Simulation summary

Task: estimate the r2SCAN with semicore states result for a Ga atom (bonded to 4 O at 1.82 to 1.90 Å) in amorphous InGaZnO4 of low density (5.24 g/cm³) (defect-free, quenched sample 7) (remark: such values missed their lab check; a learned potential made the glass).
Answer: ⁷¹Ga NMR quadrupolar coupling parameter C_Q 21.4 MHz

Q: What does r²SCAN give for a Ga atom (bonded to 5 O; to 4 O without the defect; 3.95 Å from the defect) at an O vacancy (charge 0; the missing O was bonded to 3 Ga; nearest metals Ga at 1.5 Å, Ga at 1.7 Å, Ga at 2.2 Å, Ga at 3.3 Å and Ga at 3.5 Å) in amorphous form of Ga2O3 (remark: such values missed their lab check; a learned potential made the glass)?
A: The ⁷¹Ga NMR quadrupolar coupling parameter C_Q is 10.8 MHz and the asymmetry η_Q of the quadrupole coupling tensor is 0.19.